β-Si3N4(0001) bearing 6.0 NH2 groups and 6.0 NH groups per nm², reaction N-Ti(NMe2)3* + NH3 → N-Ti(NH2)(NMe2)2* + HNMe2 (co-reactant's ligand exchange; following N-H* + Ti(NMe2)4 → N-Ti(NMe2)3* + HNMe2; the grafted Ti is bonded to one NH of the surface), in-plane supercell area 1.50 nm²; r2SCAN+rVV10; change in activation energy on including ZPE, with the adsorbed state as the initial state -0.17 eV; zero-point correction to ETS, with the separated reactants as the zero of energy -0.05 eV; ΔZPE_ads before reaction 0.12 eV; zero-point energy correction to the reaction energy from the separated reactants to the separated products 0.03 eV
otherwise H-saturated Si(001)(2×1) containing SB steps without rebonding, reaction PH2* + H* → PH* + H2(g) (elimination from an adsorbed fragment; the group's H leaves with the other site's H, and its P atom bonds to that site) at two neighbouring atoms of a step's edge (Si-PH2 and Si-H), in-plane supercell area 4.73 nm²; r2SCAN+rVV10; ZPE correction to the barrier -0.11 eV; difference in zero-point energy between the separated products and the reactant state (products minus reactant) -0.15 eV
amorphous SiO2 slab carrying 4.1 F atoms per nm² of surface, etch step (*O)SiF3 + CF4(g) → *OCF3 + SiF4(g) (CF4 breaking the last Si-O back bond; once the site has reacted with 1 HF), Si site with initial Si-F bond lengths of 1.56, 1.57 and 1.57 Å and Si-O of 1.61 Å, cleavage of the 1.61 Å bond, 1.45 nm² surface cell; r2SCAN+rVV10 (remark: one patch of a glass that a learned potential made; one site of one small amorphous model; the surface is metastable, as it has a lower form); ΔE_ZPE, adsorbed reactant to TS -0.01 eV; ZPE correction to ETS (referenced to the separated reactants) 0.01 eV; ZPE correction to E_ads (before reaction) 0.02 eV; zero-point energy correction to the reaction energy from separated reactants to separated products -0.01 eV
mixed OH- and H-terminated Ge(100)-(2×1), one of each on every dimer, OH all on one side of the dimer row, reaction O-H* + SiH3(NiPr2) → O-SiH3* + HNiPr2 (first ligand exchange), in-plane supercell area 1.28 nm²; r2SCAN+rVV10; change in activation energy on including ZPE, with the adsorbed state as the initial state 0.02 eV; zero-point correction to ETS, with the separated reactants as the zero of energy 0.04 eV; ΔZPE_ads before reaction 0.02 eV; zero-point energy correction to the reaction energy from the separated reactants to the separated products 0.04 eV